ordered W0.5Mo0.5O2 in #187, Sb_W center, 1 out of 4 by r²SCAN+rVV10 (remark: doubtful) => net spin moment of the cell 0.204 μB, largest spin moment on one atom 0.018 μB
Lu2Zn17 in #166 by DFT-r2SCAN => theoretical band gap 0.00 eV
NbWSe4 in #187, Se_W (q = 0) center, 24-atom supercell at -2.4% (0001) epitaxial strain by DFT-PBE => density of states within about 0.4 eV of the Fermi level 0.575 states/eV per atom
NaLaS2 in #141, (110) face, slab thickness = 8.1 Å by DFT (LDA) (remark: doubtful: it includes the strain energy of another functional's geometry) => surface energy 0.89 J/m²
ordered Ga0.8Al0.2P in #160, (11-20) face, slab thickness = 7.7 Å by DFT-PBEsol => surface energy 0.90 J/m²
In, (111)-cut slab, thickness ≈ 8 Å by DFT-PBE => work function 3.83 eV
GaAlN2 in P3m1, Ge substituting for Ga (site 2 of 2), 1 in 8 by LAK (remark: doubtful: it includes the strain energy of another functional's geometry) => substitution energy 3.22 eV
K2PtCl6-type Rb2TeCl6, (111) face, slab thickness = 18.3 Å by DFT-r2SCAN => electron affinity 3.44 eV